First-principles data

[r²SCAN+rVV10 with HSE06 band edges] tetragonal FePd(001)/tetragonal Ga₂AsP(001) [zincblende (100)] interface (remark: this method failed a lab check: a barrier's change between two metals on one substrate): n-type Schottky barrier height = 1.49 eV, p-type Schottky barrier height = 0.268 eV